Computed values

Task: estimate the LDA result for the Cd2STe2Zn (0 1 0) surface [Imm2, orthorhombic] (4.3 Å film).
Answer: surface formation energy 0.36 J/m^2